Computed values

## Sr2TiO4 [Immm], neutral Ti vacancy, under -0.75% of biaxial strain in the (100) plane, 35-atom cell, from the pure elements
r2SCAN meta-GGA results
E<sub>f</sub>: 15.8 eV

## ordered In<sub>0.75</sub>Ga<sub>0.25</sub>P<sub>0.5</sub>As<sub>0.5</sub> [Pmm2], neutral V<sub>As</sub> (next to 4 In), 32-atom cell, from the pure elements
r2SCAN meta-GGA results
remark: doubtful: it includes the strain energy of another functional's geometry
E<sub>f</sub>: 2.6 eV

## In1 N3 Sc2 [Immm], neutral Sc<sub>In</sub>, 30-atom cell, from the pure elements
PET-OMat-S (machine-learned potential) results
E<sub>f</sub>: -4.7 eV

## Ga2 In1 P3 [P6<sub>3</sub>mc], neutral Ga<sub>P</sub> (next to 4 Ga), 36-atom cell, from the pure elements
MACE-MPA-0+D3(BJ) (machine-learned potential) results
E<sub>f</sub>: 1.4 eV